Compound & Symmetry & System & Method & Remark & Result \\
\hline
GaIn2Cu3O6 & C2/m, monoclinic & - & GGA-PBE & - & calculated minimum vertical band gap 1.032 eV \\
ordered Rb0.5Cs0.5MgF3 & P4/mmm, tetragonal & - & GGA-PBEsol & doubtful & hole effective mass m_h* harmonically averaged over directions 2.198 mₑ \\
perovskite SnBaO3 & - & +2.4% biaxial strain in the (110) plane, other dimensions held & PET-OMAD-S (machine-learned potential) & - & energy relative to the unstrained structure 16.49 meV atom⁻¹; average in-plane stress (tensile positive) 7.368 GPa \\
ZnCd2Se3 & I-4m2, tetragonal & - & PET-MAD-S 1.6 (machine-learned potential) & - & bulk modulus 52 GPa \\
ordered Sn0.5Ge1.5SiN4 & Pm, monoclinic & +4.5% shear strain between [001] and [010] & GGA-PBE & - & effective mass of electrons 0.29 mₑ \\
Ge2SiC & P3m1, trigonal & - & RPBE & - & calculated electronic band gap 0.00 eV \\
Bi2LuO4Cl & P4/mmm, tetragonal & -0.5% biaxial strain in the (001) plane & HSE06@PBE & - & calculated electronic band gap 2.57 eV \\
Al3NPAs & P3m1, trigonal & - & PET-OMAD-S (machine-learned potential) & - & elastic constant C44 36.22 GPa; VRH Poisson's ratio 0.323; Vickers hardness H_V from an empirical formula 5.491 GPa; longitudinal sound velocity v_l (polycrystalline) 6.623 km/s; v_t (polycrystal) 3.386 km/s; θ_D from the mean sound velocity 434.8 K \\